F at the (213̄1) twin boundary in hcp Ru, one solute atom per 0.93 nm²
functional: RPBE
remark: the same calculation in r2SCAN missed its lab check
minimum segregation energy over all sites, relative to a substitutional site in bulk Ru (negative if bound): -2.03 eV